Simulation summary

Formula	System	Functional	Remark	ΔE‡ for 10 Å migration from the lowest-energy site [eV]
excess In atom in non-crystalline WO3	net charge +3, mean of the cells	DD-PBE0 on r²SCAN geometries	not checked against measurements; a learned potential made the glass; may be too low, as a lower state was found	2.69
excess Ga atom in non-crystalline WO3	net charge +3, mean of the cells	r²SCAN+rVV10 on r²SCAN geometries	not checked against measurements; a learned potential made the glass; a saddle is unconfirmed; a lower path may be missing	2.59
excess Y atom in non-crystalline Si2N2O	net charge +1, mean of the cells	HSE06 on r²SCAN geometries	not checked against measurements; a learned potential made the glass; the guest binds to a flaw of the glass in some cells; a lower path may be missing; the glass settles at the lowest site, which raises the barrier	4.83
an extra Ag atom in amorphous HfO2	charge +1, mean over cells	DD-PBE0 on r²SCAN geometries	not checked against measurements; a learned potential made the glass; a lower path may be missing; the glass settles at the lowest site, which raises the barrier	2.78
an extra Cu atom in phosphosilicate glass with one P to eight Si	charge 0, mean over cells	DD-PBE0 on r²SCAN geometries	not checked against measurements; the glass is a bond-switching model; an electronic state is unsure	1.07
Ni-atom interstitial in amorphous SiCN:H film material with hydrogen concentration of 39 at.%	net charge 0, mean of the cells	r²SCAN+rVV10 on r²SCAN geometries	not checked against measurements; the glass is a bond-switching model	1.80
excess La atom in non-crystalline Y2O3	net charge +3, mean of the cells	DD-PBE0 on r²SCAN geometries	not checked against measurements; a learned potential made the glass; may be too low, as a lower state was found; a lower path may be missing	4.95
extra Rh atom in amorphous sp²-bonded BN	net charge +1, mean of the cells	HSE06 on r²SCAN geometries	not checked against measurements; the glass is a bond-switching model; the guest binds to a flaw of the glass in some cells; a saddle is unconfirmed	2.82
excess Ni atom in non-crystalline Si2N2O	net charge 0, mean of the cells	PBEsol on r²SCAN geometries	not checked against measurements; a learned potential made the glass	2.30
excess La atom in non-crystalline HfO2	net charge +3, mean of the cells	PBEsol on r²SCAN geometries	not checked against measurements; a learned potential made the glass; a lower path may be missing	5.28
excess Mo atom in non-crystalline As2Se3	net charge 0, mean of the cells	DFT (r2SCAN)	not checked against measurements; a learned potential made the glass; a saddle is unconfirmed; a lower path may be missing; the guest binds to a flaw of the glass in some cells; the glass settles at the lowest site, which raises the barrier	2.43
an extra Ta atom in amorphous InGaZnO4	charge +5, mean over cells	HSE06 on r²SCAN geometries	not checked against measurements; a learned potential made the glass; a saddle is unconfirmed; a lower path may be missing	5.96
Fe dissolved interstitially in low-k organosilicate glass (SiCOH) with two CH3 groups for every three Si	net charge +1, mean of the cells	r²SCAN+rVV10 on r²SCAN geometries	not checked against measurements; the glass is a bond-switching model	0.84
an extra Cr atom in amorphous Si3N4	charge 0, mean over cells	PBEsol on r²SCAN geometries	not checked against measurements; a learned potential made the glass; the guest binds to a flaw of the glass in some cells; the glass settles at the lowest site, which raises the barrier; a lower path may be missing	3.60
an extra La atom in silicon-rich hydrogenated amorphous silicon nitride (SiN:H) with 13% H	charge +1, mean over cells	DD-PBE0 on r²SCAN geometries	not checked against measurements; the glass is a bond-switching model	3.09
excess Zr atom in non-crystalline Si3N4	net charge 0, mean of the cells	r²SCAN+rVV10 on r²SCAN geometries	not checked against measurements; a learned potential made the glass; an electronic state is unsure; the guest binds to a flaw of the glass in some cells; a lower path may be missing	5.39
excess Zn atom in non-crystalline La2Si2O7	net charge +2, mean of the cells	HSE06 on r²SCAN geometries	not checked against measurements; a learned potential made the glass; a lower path may be missing	2.50
an extra Mg atom in amorphous Ta3N5	charge +2, mean over cells	HSE06 on r²SCAN geometries	not checked against measurements; a learned potential made the glass	3.15
excess Al atom in non-crystalline GeS2	net charge 0, mean of the cells	DD-PBE0 on r²SCAN geometries	not checked against measurements; a learned potential made the glass; charge or spin leaves the guest in some cells; the guest binds to a flaw of the glass in some cells; a lower path may be missing	3.09
excess Ir atom in non-crystalline Zn2SiO4	net charge 0, mean of the cells	DD-PBE0 on r²SCAN geometries	not checked against measurements; a learned potential made the glass; charge or spin leaves the guest in some cells; an electronic state is unsure	2.48